r2SCAN+rVV10 run on RuHg2Br8 [P-1] finished: energy above the convex hull = 19 meV per atom, atomisation energy per atom = 2.25 eV per atom, volumetric mass density = 5.76 g/cc, energy of formation including the spin-orbit interaction = -0.429 eV per atom